DFT results

| crystal | symmetry | theory | net magnetization [μ_B/atom] |
|---|---|---|---|
| lithium nickel phosphide LiNi<sub>2</sub>P<sub>2</sub> | I4/mmm | DFT-PBEsol | 0.00 |